First-principles data

We ran r²SCAN on Mg2ScNpN4 (P2/m) and found that its electron density of states mass is 1.9 m_e, its effective density of conduction states at 300 K is 6.4e+19 per cm³, its distance to the next conduction band of its spin is 0.13 eV, its distance to the conduction bottom of the other spin is 0.33 eV, its hole mass is 6.1 m_e and its hole density of states mass is 5.6 m_e.